Simulation summary

When RbCuCrF$_{6}$ in C2 is calculated with r2SCAN+U, the mean Bader atomic volume of rubidium is 29.4 Å3, the mean Bader atomic volume of copper is 8.7 Å3, the mean Bader atomic volume of chromium is 7.4 Å3 and the mean Bader atomic volume of fluorine is 14.6 Å3.
When CsLaSiS$_{4}$ in P2$_{1}$/m is calculated with r2SCAN+rVV10, the mean Bader atomic volume of cesium is 38.1 Å3, the mean Bader atomic volume of lanthanum is 21.0 Å3, the mean Bader atomic volume of silicon is 5.4 Å3 and the mean Bader atomic volume of sulfur is 32.3 Å3.
We ran r2SCAN+rVV10 on Ga2GePo in I-42d and found that its mean Bader atomic volume of gallium is 20.8 Å3, its mean Bader atomic volume of germanium is 26.9 Å3 and its mean Bader atomic volume of polonium is 41.4 Å3.
We ran DFT-r2SCAN on Mg$_{2}$CoRh$_{9}$ in P4/mmm and found that its mean Bader atomic volume of magnesium is 4.9 Å3, its mean Bader atomic volume of cobalt is 10.1 Å3 and its mean Bader atomic volume of rhodium is 16.3 Å3.
We ran DFT-r2SCAN on Ru$_{4}$Rh$_{3}$Pt$_{2}$ in C2/m and found that its mean Bader atomic volume of ruthenium is 13.3 Å3, its mean Bader atomic volume of rhodium is 13.7 Å3 and its mean Bader atomic volume of platinum is 15.7 Å3.
When BaFeIrAs$_{2}$ in I-4m2 is calculated with DFT-r2SCAN, the mean Bader atomic volume of barium is 26.2 Å3, the mean Bader atomic volume of iron is 12.2 Å3, the mean Bader atomic volume of iridium is 22.0 Å3 and the mean Bader atomic volume of arsenic is 23.1 Å3.
When LaRh$_{2}$Cu$_{3}$ in P6/mmm is calculated with DFT-r2SCAN, the mean Bader atomic volume of lanthanum is 20.0 Å3, the mean Bader atomic volume of rhodium is 17.2 Å3 and the mean Bader atomic volume of copper is 13.8 Å3.
When Ta$_{2}$VMo in Fm-3m is calculated with DFT-r2SCAN, the mean Bader atomic volume of tantalum is 17.2 Å3, the mean Bader atomic volume of vanadium is 12.3 Å3 and the mean Bader atomic volume of molybdenum is 19.3 Å3.
We ran r2SCAN+rVV10 on Ba2LaGaS5 in P-1 and found that its mean Bader atomic volume of barium is 26.7 Å3, its mean Bader atomic volume of lanthanum is 21.2 Å3, its mean Bader atomic volume of gallium is 12.0 Å3 and its mean Bader atomic volume of sulfur is 32.0 Å3.
When La3MgPd12 in P4/mmm is calculated with DFT-r2SCAN, the mean Bader atomic volume of lanthanum is 18.0 Å3, the mean Bader atomic volume of magnesium is 5.6 Å3 and the mean Bader atomic volume of palladium is 18.7 Å3.
We ran r2SCAN+U on Rb$_{2}$Cu$_{3}$PdF$_{12}$ in R-3m and found that its mean Bader atomic volume of rubidium is 29.4 Å3, its mean Bader atomic volume of copper is 9.0 Å3, its mean Bader atomic volume of palladium is 10.5 Å3 and its mean Bader atomic volume of fluorine is 14.8 Å3.
We ran r2SCAN+rVV10 on CaSn$_{3}$Se$_{4}$ in Cmmm and found that its mean Bader atomic volume of calcium is 14.1 Å3, its mean Bader atomic volume of tin is 23.6 Å3 and its mean Bader atomic volume of selenium is 32.5 Å3.